First-principles data

orthorhombic FeCo4Pd2Pt3 (Pmm2, #25)
functional: EAM (force field)
mean atomic volume: 12.9 Å³/atom